compound & case & theory & remark & final-state energy with products adsorbed, relative to reactants at infinite separation [eV] \\
\hline
bare Ru(0001) & reaction HfCp(NMe2)3 → C11H22HfN3* + H* (by C-H scission; HfCp(NMe2)3 = (cyclopentadienyl)tris(dimethylamido)hafnium) at a full inhibitor layer of bis(dimethylamino)dimethylsilane (bound by SiMe2(NMe2)2 → SiC6H17N2* + ½ H2; 1.9 per nm²), 1.57 nm² cell & r²SCAN+rVV10 & not checked against measurements; the inhibitors move aside, over an unknown barrier & -0.45 \\